compound & case & functional & remark & result \\
\hline
tetragonal P42/nmc Hf0.5Zr0.5O2 with Cr substituting 12.5% of the cation sites and charge-compensating vacancies on 3.12% of the O sites & stress-free, one quasi-random Hf14Zr14Cr4O62 cell & r2SCAN+rVV10 & the tetragonal cell is distorted, and is tetragonal only on average & average Born effective charge of Cr 3.32 e; average Born effective charge of Hf 5.26 e; average Born effective charge of Zr 5.30 e; average Born effective charge of O -2.60 e \\
V_N near the Si3N4/Al0.25Ga0.75N interface on the polar faces of Al0.25Ga0.75N & 3.3 Å into the Al0.25Ga0.75N from interface 2, the N face, (000-1), of Al0.25Ga0.75N against Si3N4, at a site bonded to 1 Al + 3 Ga, Fermi level at the VBM of Al0.25Ga0.75N, against N2 molecules & HISS & one site in one model; not converged with the cell's size; not checked against measurements & formation energy for a defect charge of +3 -1.95 eV \\